Formula & Case & Functional & VBM depth below vacuum [eV] \\
\hline
SnZrSSe3 & sheet & HSE & 6.5 \\